Computed values

When Zr4TaAl3 (space group I4/mcm) (compare: elements) is calculated with DFT-LDA, the volume in LDA is 18.81 Å³ per atom, the formation energy in LDA is -0.356 eV per atom and the largest moment on an atom in LDA is 0.00 μB.
We ran DFT-LDA on Li₃Ni₄Ge₂ (space group P3̄m1, #164) (compare: mixture) and found that its volume in LDA is 10.79 Å³ per atom, its formation energy in LDA is -0.385 eV per atom and its largest moment on an atom in LDA is 0.00 μB.
We ran DFT-LDA on LaCoSb₂ (space group P4/nmm, #129) (compare: mixture) and found that its volume in LDA is 22.87 Å³ per atom, its formation energy in LDA is -0.700 eV per atom and its largest moment on an atom in LDA is 0.71 μB.
When Nb₂Co₃Si (space group P6₃/mmc, #194) (compare: elements) is calculated with DFT-LDA, the volume in LDA is 12.13 Å³ per atom, the formation energy in LDA is -0.557 eV per atom and the largest moment on an atom in LDA is 0.00 μB.
We ran DFT-LDA on HfTiC2 (space group R-3m) (compare: mixture) and found that its volume in LDA is 10.83 Å³ per atom and its formation energy in LDA is -0.929 eV per atom.
When Zr₃GeN (space group Cmcm, #63) (compare: mixture) is calculated with DFT-LDA, the volume in LDA is 16.12 Å³ per atom and the formation energy in LDA is -1.388 eV per atom.
We ran DFT-LDA on Ni3Ga7 (space group Im-3m) (compare: structure) and found that its volume in LDA is 14.02 Å³ per atom and its formation energy in LDA is -0.374 eV per atom.